Crystal	Space group	Method	Formation enthalpy [eV atom⁻¹]
Cs2LiAsO4	Cmc21	r2SCAN	-1.94